Computed values

We ran r²SCAN+rVV10 on the Ba-Sr-Pd compound BaSrPd in P3m1 and found that its resistivity times mean free path along worst axis is 55.8 ×10⁻¹⁶ Ω m².
When Hf6P2S in C2/m is calculated with DFT-r2SCAN, the field gradient Vzz (P) is -2.22 ×10²¹ V/m², the field gradient's asymmetry (P) is 0.42, the field gradient Vzz (S) is -1.84 ×10²¹ V/m², the field gradient's asymmetry (S) is 0.53, the quadrupole coupling size (S) is 3.09 MHz and the highest NQR line (S) is 1.62 MHz.